compound, space group, theory, result
BaCo4Sn6, I-42m, r2SCAN, Co local moment 0.64 Bohr magnetons
CuMnRb₂S₄, No. 70, r2SCAN+rVV10, Cu local moment -0.09 Bohr magnetons; Mn local moment 2.11 Bohr magnetons; S local moment -0.04 Bohr magnetons
CrH₈Na₆, No. 225, r2SCAN, Cr local moment 2.46 Bohr magnetons
C₁₃H₁₃Cl₂CuN₃OS, No. 2, r2SCAN+rVV10, Cu local moment 0.62 Bohr magnetons; O local moment 0.05 Bohr magnetons
Cs₂CuF₆, No. 139, r2SCAN, Cu local moment 0.52 Bohr magnetons
Mo₃Si₄U₂, No. 14, r2SCAN, U local moment 1.97 Bohr magnetons
GeY, No. 141, r2SCAN, Y local moment 0.06 Bohr magnetons
Al₃C₃Cr₂W₄, No. 15, r2SCAN, Cr local moment 2.10 Bohr magnetons
CrO₈P₂Rb, No. 147, r2SCAN+U, Cr local moment 1.57 Bohr magnetons
CoF₈Sb₂, No. 12, r2SCAN+U+rVV10, Co local moment 2.62 Bohr magnetons
I₆In₂NpRb, No. 146, r2SCAN+U, Np local moment 3.87 Bohr magnetons
Cu₂O₁₀P₃, No. 11, r2SCAN, Cu local moment 0.92 Bohr magnetons